Computed values

compound & space group & system & functional & remark & result \\
\hline
V2Cu5Pd & P-4m2 & - & SevenNet-l3i5 (machine-learned potential) & - & lowest zone-center optical phonon frequency (negative if imaginary) 106.4 cm^-1 \\
tetragonal La$_2$Pd$_4$GaAl$_3$ & No. 115 & -3.6% [001] uniaxial strain & DFT-HSE06 & doubtful & N(E) within ~0.2 eV of E$_F$ 0.458 states/eV per atom; ΔE vs. the undeformed cell 6.668 meV atom⁻¹ \\
monoclinic Ca$_2$ZnSb$_2$ & No. 12 & - & DFT-r2SCAN & - & average volume per atom 27.4 Å³ per atom \\
tetragonal InGeTe$_2$ & No. 123 & - & DFT (LDA) & - & N(E) within ~0.2 eV of E$_F$ 0.495 states/eV per atom; average electron speed at the Fermi level 5.504 10⁵ m/s \\
CH6F6N3Bi & R-3m & - & r2SCAN+D4 & - & average volume per atom 10.3 Å³ per atom \\
stannite Cu2CdSiTe4 & I-42m & -4.5% biaxial strain in the (100) plane & DFT (LDA) & - & average volume per atom 26.1 Å³ per atom \\
trigonal TaWCo$_4$ & No. 164 & - & rSCAN & - & theoretical band-gap energy 0.00 eV \\
C12H4F4Cl2Se2 & P-1 & -1.5% uniaxial strain along [010] & DSH & - & theoretical band-gap energy 3.93 eV \\